Simulation summary

r²SCAN predicts that BiMg2O2(PO4) [Pnma] has a static relative permittivity of 11.5.